OH-terminated m-HfO₂(1̄11) (terminal OH: 2.3 nm⁻², bridging OH: 2.3 nm⁻²), surface Hf atom (bonded to 6 O, and to Cl of the adsorbate; 1.5 Å below the adsorbate-free surface's top heavy atom; one of 2 alike) beside reacted Si(nPr)Cl3 (split into C3H7Cl2Si (on Hf and O) and Cl (on Hf)), coverage = 0.76/nm2 by r²SCAN on r²SCAN+rVV10 geometries (remark: other products may be lower) -> Bader charge of Hf (ground state) 2.62 e, Bader charge of Hf (with the core hole, counting its charge) 2.74 e, range of the initial-state Hf 4f7/2 shifts over the like atoms (highest less lowest) 0.06 eV